compound  space group  case  functional  remark  result
Mg2Au3Bi  P4/mmm  Ge substituting for Bi, 1 in 4  r2SCAN  -  lattice constant a 3.310 Å; lattice constant c 10.57 Å; mean distance from the doped site to its 14 nearest neighbours 3.248 Å; change in volume per atom -2.312 %
Ti<sub>4</sub>AlSiC<sub>2</sub>  P-6m2  -  PET-OMat-S (machine-learned potential)  -  elastic constant C44 116.4 GPa; Poisson's ratio (Hill average) 0.195; longitudinal speed of sound in a polycrystal 8.464 km/s; transverse speed of sound in a polycrystal 5.209 km/s; elastic Debye temperature 719.0 K
Rb2Au2SeTe  Amm2  (010) surface, 14.0 Å film  HSEsol  doubtful: it includes the strain energy of another functional's geometry  surface energy 0.15 J/m²
Ba<sub>2</sub>FeTaO<sub>6</sub> (barium iron tantalate)  Fm-3m  -  r²SCAN+rVV10  not the ground state  largest spin moment on one atom 4.088 μB